According to a mean-field microkinetic model on r2SCAN+rVV10//rev-vdW-DF2 (worse than guessing on published processes), Ru(acac)3-based thermal ALD of ruthenium on ruthenium (0001) with (CH3)3CNH2 as the reactant gas (doses: 10 Pa for 2 s then 100 Pa for 10 s, with 5 s purges, acac: acetylacetonate) (remark: this model missed its lab check; the model has no sink for the precursor's carbon, so any that stays limits growth; no growth of Ru, with solid C favoured; that may be false, as this functional puts deposition too far uphill) has a net Ru growth per cycle (100 °C) of 0.00 atoms/nm², a net Ru growth per cycle (200 °C) of 0.00 atoms/nm², a net Ru growth per cycle (300 °C) of 0.00 atoms/nm² and a net Ru growth per cycle (400 °C) of 0.00 atoms/nm².